Simulation summary

## La8RuRhPt2 (space group P2/m, No. 10)
r²SCAN results
average La Bader charge: 1.10 e
average Ru Bader charge: -2.19 e
average Rh Bader charge: -2.15 e
average Pt Bader charge: -2.23 e

## BaMgPtAg (space group R3m, No. 160)
r²SCAN results
spectral position of the reflectivity minimum: 460 nm
dip reflectivity R_dip: 40 %